DFT results

According to HISS+SOC, monoclinic Pb5CdSe6 (lead cadmium selenide) (C2/m) has a calculated band gap of 0.76 eV. At the DFT-PBEsol level, monoclinic Ba2OBrI (C2/m) (remark: doubtful: two programs disagree under PBEsol) shows a calculated band gap of 3.41 eV.